Computed values

Compound, Symmetry, Functional, Remark, Theoretical energy band gap [eV]
Sc2CrCo9, "P4/mmm, No. 123", PBEsol+SOC, doubtful, 0.00